Simulation summary

| Formula | Space group | System | Theory | Remark | Result |
|---|---|---|---|---|---|
| HfZrO4 | Pc | W on Hf's site next to interstitial O, polar orthorhombic phase, Hf and Zr in alternate (001) planes, charge +1, spin 1/2, about C1 symmetry, nucleus: O with 1 W at 1.91 Å, 1 O at 1.97 Å, 1 Hf at 2.18 Å and 1 Zr at 2.46 Å, part of the defect, 1.97 Å from the atom with the most spin | DFT-HSE06 | this charge is never the stable one | principal ¹⁷O hyperfine value (smallest in size) -9.25 MHz; principal ¹⁷O hyperfine value (middle in size) -11.3 MHz; principal ¹⁷O hyperfine value (largest in size) -190 MHz; core-polarization part of the isotropic ¹⁷O hyperfine coupling 52.5 MHz |
| Ti diffusion along the coincidence interface of Ru(0001) with Ti-terminated TiN(111) | - | 16:13 coincidence cell, rotation angle 13.9°, TiN strained by 0.3% and 0.3% | DFT-PBEsol | the same calculation in r2SCAN missed its lab check; an idealized interface | activation energy including any defect formation (along [2-1-10]) 4.32 eV; activation energy including any defect formation (along [01-10]) 4.32 eV; activation energy in the easiest direction minus the bulk's -1.00 eV; activation energy in the easiest direction minus the bulk's, plus the segregation energy -1.20 eV |
| HCOOH* → CHOH* + O* on Rh(211) already carrying 2.8 × 10¹⁴ CH2CHCH2/cm² | - | in-plane cell area 1.07 nm² | harmonic transition-state theory on r2SCAN+rVV10//rev-vdW-DF2 | the same calculation in rev-vdW-DF2 missed its lab check on clean surfaces' barriers; the barrier may be too high, as the path starts above the reactants' lowest state; the layer rearranges into a higher form than its reference, and a lower one may exist; the slab's lower magnetic state isn't used | log10 of the forward rate constant in s⁻¹ (200 °C) 1.2; log10 of the forward rate constant in s⁻¹ (300 °C) 3.1; log10 of the forward rate constant in s⁻¹ (400 °C) 4.4; log10 of the reaction probability per collision from the gas (300 °C, if the layer doesn't block it) -6.6 |
| aqueous-phase scission of the germanium–silicon bond in GeH2F-SiH3 (a molecular model for SiGe) by HF | - | extra explicit H2O: 3, etchant: 1 mol/L, pathway: direct, no adduct | PBE0-D3(BJ)/SMD//B3LYP-D4 | this method missed its lab check; the change with temperature is unreliable; ωB97M-V's barriers for Ge and SiGe are far above those from measured etch rates | log10 of the Eyring rate per bond in s⁻¹ (80 °C, 1 mol/L of etchant) -11.6 |
| acetic acid adsorbed on bare tetragonal SrTiO3(001), TiO2-ended | - | intact molecule, surface coverage 0.83 nm^-2 | RPBE-D3//r2SCAN+rVV10 | the real surface's reconstruction is left out; at best metastable, as a reacted form is lower in r2SCAN+rVV10 | adsorption energy (negative if bound) -0.74 eV |
| zinc-blende InP | F-43m | Pt on In's site, in its lowest form at each charge | DD-r2SCAN | the spin is unsure | lowest principal value of the elastic dipole (positive if it expands the crystal) (charge +1, Fermi level at the valence band top) -8.9 eV; middle principal value of the elastic dipole (positive if it expands the crystal) (charge +1, Fermi level at the valence band top) -4.1 eV; highest principal value of the elastic dipole (positive if it expands the crystal) (charge +1, Fermi level at the valence band top) -4.1 eV |
| alpha-quartz silica | - | complex of a B dopant on a Si site and the Cu interstitial, net magnetization 1 μB (q = +1), 0 μB (q = 0) | HISS | such values missed their lab check | relaxation energy (charge +1, from the geometry of charge 0) 1.30 eV; Huang Rhys factor (charge +1, from the geometry of charge 0) 55; effective phonon energy (charge +1, along the +1/0 configuration coordinate) 19 meV; relaxation energy (charge 0, from the geometry of charge +1) 1.35 eV; Huang Rhys factor (charge 0, from the geometry of charge +1) 61; effective phonon energy (charge 0, along the +1/0 configuration coordinate) 17 meV |
| reaction Ni(tmeda)Cl2* → Ni(CH3N(CH2)CH2CH2N(CH3)CH3)Cl2* + H* on Ni/Si-terminated NiSi(111) precovered with 2.6 H per nm² | - | 1.54 nm² cell, tmeda: tetramethylethylenediamine | rev-vdW-DF2 | this method missed its lab check on clean surfaces' barriers; an adsorbed state may be short-lived; only an estimate, as no saddle converged | activation barrier from the adsorbed reactant 2.27 eV |
| amorphous In-Ga-Zn oxide (In:Ga:Zn = 3:1:2) | - | O atom (of those within 4 Å) whose 1s level changes most at interstitial H (charge -1) | LAK on r2SCAN geometries | such values missed their lab check; a learned potential made the glass; some sites aren't minima in HSE06; some sites include a lasting rearrangement of the glass; most sites probably have a lower form | size of the quadrupole coupling C_Q of ¹⁷O (mean over 28 sites) 3.62 MHz; size of the quadrupole coupling C_Q of ¹⁷O (lowest of 28 sites) 1.43 MHz; size of the quadrupole coupling C_Q of ¹⁷O (highest of 28 sites) 5.98 MHz; scatter (1σ) of the size of the quadrupole coupling C_Q of ¹⁷O (over 28 sites) 1.09 MHz |
| Cu2Al3 | P-3m1 | interstitial C, having pushed one Cu off its site | PBEsol + defect scattering theory | not checked against measurements; less reliable, as a host atom has left its site | residual resistivity in the dilute limit (averaged over directions) 36.2 μΩ cm per at.% |
| gas-phase dissociative ionization e⁻ + MoO2Cl(NMe2) → MoO2Cl + NMe2⁺ (rearranged) + 2 e⁻ | - | - | B2GP-PLYP-D3(BJ)//ωB97X-D3(BJ) | not checked against measurements | thermochemical threshold energy at 0 K 9.62 eV |
| ferroelectric orthorhombic hafnium oxide | - | complex of a Sc dopant on a Hf site and a Ta dopant on a Hf site, charge +1, spin 1/2, about C1 symmetry, nucleus: O with 2 Hf at 2.02 to 2.12 Å and 1 Sc at 2.14 Å, 2.67 Å from the atom with the most spin | r2SCAN on HSE06 geometries | the electron may be partly the host's own; the sign means little, as η is near 1 | quadrupole coupling eQVzz/h of ¹⁷O -0.91 MHz |